Computed values

KNaCeSe$_{3}$ in No. 11 | r2SCAN + spin-orbit coupling | VB spin splitting: 0.00 meV | linear-in-k valence-band spin-splitting parameter: 0.00 eV Å | SOC-induced conduction-band spin splitting: 0.00 meV | k-linear conduction-band spin-splitting coefficient: 0.00 eV Å
K$_{2}$[B(OH)$_{3}$](C$_{2}$O$_{4}$) in No. 62 | r2SCAN + spin-orbit coupling | VB spin splitting: 0.00 meV | linear-in-k valence-band spin-splitting parameter: 0.00 eV Å | SOC-induced conduction-band spin splitting: 0.00 meV | k-linear conduction-band spin-splitting coefficient: 0.00 eV Å